DFT results

ordered inverse spinel zinc orthostannate (space group P4_122), Sc incorporated on the Sn sublattice (ScSn) by hybrid DFT (HSE06) => shortest Sc–O separation, defect charge +1 2.03 Å, off-center displacement of Sc (charge state +1) 0.25 Å, shortest Sc–O separation, defect charge -1 2.03 Å, off-center displacement of Sc (charge state -1) 0.06 Å
YAG (YAG), Sc incorporated on the Al sublattice (ScAl), lattice site of multiplicity 16 and Wyckoff letter a, bonded to 6 O, bond lengths averaging 1.92 Å by DFT (r2SCAN) => shortest Sc–O separation, defect charge 0 2.08 Å, off-center displacement of Sc (charge state 0) 0.00 Å